First-principles data

formula & symmetry & case & functional & remark & result \\
\hline
WMoSTe3 & Imm2 & - & DFT-LDA & - & formation energy -0.31 eV/atom \\
cubic TaPd3 & Pm-3m & - & r²SCAN & without LO-TO splitting & ω_max(Γ) 201 cm^-1 \\
PbHgS2 & P3m1 & on the lattice of PbCdS2 & HSE06@PBE & - & calculated E_g (direct) 1.738 eV \\
tetragonal ordered Mo0.5W0.5O3 & P4/mmm & (001) plane strained biaxially by +1.5% & PET-OMat-S (machine-learned potential) & - & strain energy 11.16 meV/atom; average in-plane stress (tensile positive) 8.131 GPa \\